orthorhombic Mn6FeCo5 (Immm), (0 0 1)-oriented surface, 5.9 Å film | HISS (remark: doubtful: it includes the strain energy of another functional's geometry) | surface formation energy: 1.29 J/m^2
trigonal SiSb4Te7 (P-3m1), Sn substituting for Sb (site 1 of 2), 1 in 12 | rVV10 | calculated energy gap between occupied and unoccupied states: 0.000 eV
Zn3S2Te (P3m1), (11-20) surface, 4.0 Å film | DFT-PBEsol | E_vac − E_CBM: 3.11 eV
monoclinic Pd3Te4 (C2/m), Se substituting for Te (4-fold site), 1 in 16 | DFT-PBEsol | energy of substitution: 0.18 eV
orthorhombic LaAuGa2 (Cmcm) | vdW-DF2 | electronic DOS in a window of about ±0.4 eV centered on the Fermi energy: 0.537 states/eV per atom
rhombohedral NaAcTe2 (R-3m), (11-20)-oriented surface, 9.4 Å film | r²SCAN-L (remark: doubtful: it includes the strain energy of another functional's geometry) | surface formation energy: 0.57 J/m^2
cubic HfVF6 (Fm-3m), Nb substituting for vanadium, 1 in 4 | DFT-PBEsol | calculated largest Eg near the Fermi energy: 0.915 eV | calculated energy gap between occupied and unoccupied states: 0.915 eV
orthorhombic ZrPt6Zn5 (Cmmm), (0 1 0)-oriented surface, 18.0 Å film | vdW-DF2 | calculated band gap: 0.00 eV
Pt4Cu5 (I4/mmm), (100) surface, 11.8 Å film | DFT-HSE06 (remark: doubtful: it includes the strain energy of another functional's geometry) | surface formation energy: 1.78 J/m^2
trigonal Hf8Al4CN3 (P-3m1), neutral vacant N site (site 1 of 2), 48-atom cell, from the pure elements | DFT-PBEsol | formation energy: 4.83 eV
tetragonal Zr4IrGa (I422) | DFT-PBEsol | min. optical phonon freq. at Γ (imag. as negative): 68.62 1/cm
monoclinic AgMnO2 (C2/m), (1 0 0)-oriented surface, 10.7 Å film | vdW-DF-C09 (remark: not the ground state) | magnetization M: 1.00 μB per atom
MgZrRh (P4/nmm), (100) surface, 9.7 Å film | DFT-r2SCAN | E_vac − EF: 3.78 eV
ZrSSe (Pmn21), neutral S vacancy (site 2 of 2), 24-atom cell | SOGGA (remark: doubtful: the moment doesn't fit the electron count, so bands are partly filled on this k-mesh) | total spin moment per cell: 1.774 Bohr magnetons | largest local spin magnetic moment μ_spin: 0.244 Bohr magnetons
monoclinic MgHgZnTe3 (Cm) | DFT-PBEsol | bulk modulus B: 42 GPa
Cu2HfS3 (P21/m), (100) surface, 6.0 Å film | PET-MAD-S 1.6+D3(BJ) (machine-learned potential) | surface formation energy: 0.52 J/m^2